## CsICl₂ (No. 166)
r2SCAN+rVV10 results
ρ: 3.99 g/cm^3
ΔE vs. competing phases: -51 meV atom⁻¹
cohesive energy (E_coh): 2.58 eV per atom
experiment: density 3.86 g/cm³

## LaIr₂O₆ (No. 162)
DFT (r2SCAN) results
ρ: 8.38 g/cm^3
ΔE vs. competing phases: 56 meV atom⁻¹
cohesive energy (E_coh): 5.57 eV per atom